SnSe in I4/mmm, point defect Br_Se, 1 in 18 by DFT-LDA (remark: doubtful: it includes the strain energy of another functional's geometry) -> ΔE_sub -0.76 eV
Hf3Cu in P4/mmm, point defect Ni_Cu, 1 in 8 by HSE06 hybrid DFT -> ΔE_sub -0.38 eV